[WC] C3 Sc4 (space group R-3m), N incorporated on the C sublattice (6-fold site), doped with 16.7% nitrogen (remark: doubtful): net spin moment of the cell = 0.000 μB, largest spin moment on one atom = 0.000 μB
[DFT (r2SCAN)] Ge2SSe, Sb substituting for S (site 1 of 2) in a sheet, 25% Sb (remark: doubtful: the moment doesn't fit the electron count, so bands are partly filled on this k-mesh): net spin moment of the cell = 0.556 μB, largest spin moment on one atom = 0.069 μB